Simulation summary

- NaYBi6 in P4/mmm, at 4.5 GPa: PBEsol change in volume -7.005 %
- trigonal Mo2 S7 Se1 W2 in P3m1, No. 156: GFN1-xTB (tight binding) (remark: doubtful: it relaxed to a cell whose proportions differ from the given one's by over 8%) calculated smallest direct gap 0.685 eV
- trigonal Cu1 Pt1 Sn2 in P$\bar{3}$m1, No. 164: PBE formation energy -0.32 eV/atom
- tetragonal Cr1 O4 W1 in P$\bar{4}$2$_{1}$m, No. 113, (110)-plane biaxial strain: -1.5%: r2SCAN magnetic moment 0.00 μB/atom
- rutile titanium dioxide in P4$_{2}$/mnm, No. 136: GFN1-xTB (tight binding) electron effective mass 1.16 m_e [lab value: TiO2 (anatase, I41/amd): electron mass = 1 m_e (single crystal)]
- monoclinic Co2 Ge8 Ni3 Pd3 in Pm, No. 6, (100)-plane biaxial strain: +1.6%: PBE longest distance from Co to its first shell of neighbours 3.026 Å, strain normal to the (100) plane -1.775 %
- VNbS4 in P-6m2, -2.4% biaxial strain in the (0001) plane: r2SCAN density of states within about 0.2 eV of the Fermi level 0.408 states/eV per atom, spin polarisation near the Fermi level 6.60 %, largest spin moment on one atom 1.063 μB
- TaS2 in R-3m, -1.5% biaxial strain in the (0001) plane: PBE+D3(BJ) strain normal to the (0001) plane 0.562 %
- monoclinic N2 O1 Ti2 in Cc, No. 9, (001)-plane biaxial strain: -2.4%: PBE energy relative to the unstrained cell 17.79 meV/atom, mean in-plane stress, positive in tension -11.21 GPa
- MgNi4S6 in R-3, -0.5% uniaxial strain along [0001]: r2SCAN density of states within about 0.4 eV of the Fermi level 0.580 states/eV per atom, energy relative to the unstrained cell 0.176 meV/atom, uniaxial stress, positive in tension -0.663 GPa
- orthorhombic Mo2 Nb1 Se8 W1 in Pmm2, No. 25, +3% (010) biaxial strain, out-of-plane dimension fixed: PBE+D3(BJ) (remark: doubtful) density of states within about 0.4 eV of the Fermi level 0.270 states/eV per atom
- BaSrRu2O6 in Amm2: MACE-MPA-0 (machine-learned potential) (remark: without LO-TO splitting) highest zone-center phonon 526 cm-1
- monoclinic Al3 As8 B5 in Cm, No. 8: LDA density of states within about 0.4 eV of the Fermi level 0.125 states/eV per atom
- rhombohedral N4 Nb3 Ta1 in R$\bar{3}$m, No. 166: r2SCAN+rVV10 density of states within about 0.2 eV of the Fermi level 0.455 states/eV per atom
- monoclinic B4 Co1 Fe5 Mn2 in Pm, No. 6: PET-OMat-S (machine-learned potential) volume 9.0 Å³/atom
- orthorhombic Ag2 Cu4 Ga1 Sn1 in Amm2, No. 38, (010)-plane biaxial strain: -2%: r2SCAN volume 14.7 Å³/atom